The (101) surface of tetragonal BaNi<sub>2</sub>P<sub>2</sub> (barium nickel phosphide) [I4/mmm, #139] (t<sub>film</sub> = 11.3 Å) was studied in DFT (PBE), where its average nearest-neighbor distance ⟨d<sub>NN</sub>⟩ equals 2.422 Å, its z<sub>max</sub> − z<sub>min</sub> of the slab's atomic positions equals 10.11 Å and its shortest nearest-neighbor distance equals 2.170 Å.